Simulation summary

In3TiRh4 [P4/mmm]
functional: HSE06
K0: 183 GPa